Simulation summary

PET-MAD-S 1.6 (machine-learned potential) predicts that trigonal W3RuN4 (P-3m1, #164) (remark: doubtful: the cell is unstable against strain in DFT) has an elastic constant C11 of 484.5 GPa, an elastic constant C12 of 203.6 GPa, an elastic constant C13 of 188.4 GPa, an elastic constant C33 of 416.3 GPa and an elastic constant C44 of -93.26 GPa.